Computed values

antipolar orthorhombic (Pbca) Hf0.75Zr0.25O2 with Si on 3.12% of the cation sites, stress-free, one quasi-random Hf23Zr8SiO64 cell / r2SCAN+rVV10 / mean Bader charge of Si: 3.27 e / mean Bader charge of Hf: 2.73 e / mean Bader charge of Zr: 2.69 e / mean Bader charge of O: -1.37 e